Simulation summary

PBEsol on HSE06 bands run on γ-GaSe (R3m), electrons (remark: The mobility isn't shown to be converged with the carriers' mesh of wavevectors; Its two meshes differ by a factor of 1.5 or more, so the mobility and what follows from it may be far off) finished: drift mobility at 300 K = 520 cm²/(V s), weighted mobility at 300 K = 84 cm²/(V s), diffusion coefficient at 300 K = 13 cm²/s, momentum relaxation time at 300 K = 79 fs, conductivity mass at 300 K = 0.27 m_e, density of states mass of all valleys at 300 K = 0.30 m_e